{"compound": "HfPdGa2", "space_group": "Pnma", "system": "(100) surface, 9.8 Å film", "method": "DFT (r2SCAN)", "surface energy σ [J m⁻²]": 1.9}
{"compound": "Zn2InAl2", "space_group": "I4/mmm, #139", "system": "(100) face, 5.9 Å thick layer", "method": "PET-OMat-S (machine-learned potential)", "surface energy σ [J m⁻²]": 0.7}
{"compound": "ZrInSn2", "space_group": "P4/mmm", "system": "(110) surface, 5.5 Å film", "method": "DFT (PBEsol)", "surface energy σ [J m⁻²]": 0.8}
{"compound": "InGa3N2Sb2", "space_group": "R3m, #160", "system": "(11-20) face, 3.8 Å thick layer", "method": "DFT (PBEsol)", "surface energy σ [J m⁻²]": 0.2}